Calculated properties

According to Meep, on r2SCAN with the gap of HSE06, La2Si3O9 in P63/m has an efficiency of a flat lens's zone at 365 nm of 30.3 %.